{"formula": "the gas-phase dissociative electron attachment e⁻ + Ir(C5Me5)(C2H4)2 → Ir(C2H4)2⁻ + C5Me5", "xc": "B2GP-PLYP-D3(BJ)//ωB97X-D3(BJ)", "remark": "not checked against measurements", "thermochemical threshold energy at 0 K [eV]": 3.36}
{"formula": "gas-phase dissociative electron attachment e⁻ + GaH3(OMe2) → GaH2(OMe2) + H⁻", "xc": "CCSD(T)//ωB97X-D3(BJ)", "remark": "not checked against measurements", "thermochemical threshold energy at 0 K [eV]": 2.84}
{"formula": "the gas-phase dissociative ionization e⁻ + MnF2 → MnF + F⁺ + 2 e⁻", "xc": "ωB97M-V//ωB97X-D3(BJ)", "remark": "not checked against measurements", "thermochemical threshold energy at 0 K [eV]": 23.01}
{"formula": "gas-phase dissociative electron attachment e⁻ + ZrCpF2 → ZrCpF + F⁻", "xc": "r²SCAN-D4//ωB97X-D3(BJ)", "remark": "not checked against measurements", "thermochemical threshold energy at 0 K [eV]": 3.37}
{"formula": "gas-phase dissociative ionization e⁻ + GeMe3(OiPr) → GeMe2(OiPr)⁺ + CH3 + 2 e⁻", "xc": "B2GP-PLYP-D3(BJ)//ωB97X-D3(BJ)", "remark": "not checked against measurements", "thermochemical threshold energy at 0 K [eV]": 9.48}
{"formula": "the gas-phase ion-pair formation e⁻ + TaCl5(PMe3) → TaCl5⁻ + PMe3⁺ + e⁻", "xc": "r²SCAN-D4//ωB97X-D3(BJ)", "remark": "not checked against measurements", "thermochemical threshold energy at 0 K [eV]": 6.53}
{"formula": "the gas-phase dissociative ionization e⁻ + CF3CF=CHF → CHFCFCF2 + F⁺ + 2 e⁻", "case": "parent molecule: (Z)-1,2,3,3,3-pentafluoropropene", "xc": "CCSD(T)//ωB97X-D3(BJ)", "thermochemical threshold energy at 0 K [eV]": 22.43}
{"formula": "gas-phase dissociative electron attachment e⁻ + Pt(CO)2(SMe2) → Pt(CO)2⁻ + Me2S", "xc": "B2GP-PLYP-D3(BJ)//ωB97X-D3(BJ)", "remark": "not checked against measurements", "thermochemical threshold energy at 0 K [eV]": -0.03}
{"formula": "gas-phase dissociative electron attachment e⁻ + GeH3(SiMe3) → GeH2(SiMe3)⁻ + H", "xc": "ωB97M-V//ωB97X-D3(BJ)", "remark": "not checked against measurements", "thermochemical threshold energy at 0 K [eV]": 1.71}
{"formula": "H atom loss on electron ionization of gaseous PH2(SiH3) leaving a rearranged PH(SiH3)⁺ cation and 2 free electrons", "xc": "ωB97M-V//ωB97X-D3(BJ)", "remark": "not checked against measurements", "thermochemical threshold energy at 0 K [eV]": 11.11}
{"formula": "gas-phase dissociative electron attachment e⁻ + AlPhCl2 → AlCl2⁻ + Ph", "xc": "r²SCAN-D4//ωB97X-D3(BJ)", "remark": "not checked against measurements", "thermochemical threshold energy at 0 K [eV]": 1.63}
{"formula": "gas-phase DEA reaction Si(GeH3)Cl3 + e⁻ → Si(GeH3)Cl2⁻ + Cl", "xc": "r²SCAN-D4//ωB97X-D3(BJ)", "remark": "not checked against measurements", "thermochemical threshold energy at 0 K [eV]": 2.11}
{"formula": "gas-phase dissociative ionization e⁻ + Ni(CO)2(CNMe) → Ni(CO)(CNMe) + CO⁺ + 2 e⁻", "case": "CNMe: methyl isocyanide", "xc": "r²SCAN-D4//ωB97X-D3(BJ)", "remark": "not checked against measurements", "thermochemical threshold energy at 0 K [eV]": 15.61}
{"formula": "electron-induced dipolar dissociation of gaseous HfCl(OH)3 into HfCl(OH)2⁺ and OH⁻", "xc": "B2GP-PLYP-D3(BJ)//ωB97X-D3(BJ)", "remark": "not checked against measurements", "thermochemical threshold energy at 0 K [eV]": 10.86}
{"formula": "gas-phase ion-pair formation e⁻ + SnMe2Br2 → SnMe2Br⁺ + Br⁻ + e⁻", "xc": "CCSD(T)//ωB97X-D3(BJ)", "remark": "not checked against measurements", "thermochemical threshold energy at 0 K [eV]": 7.14}
{"formula": "gas-phase dissociative ionization e⁻ + InF3(thf) → InF2(thf)⁺ + F + 2 e⁻", "case": "thf: tetrahydrofuran", "xc": "B2GP-PLYP-D3(BJ)//ωB97X-D3(BJ)", "remark": "not checked against measurements", "thermochemical threshold energy at 0 K [eV]": 11.94}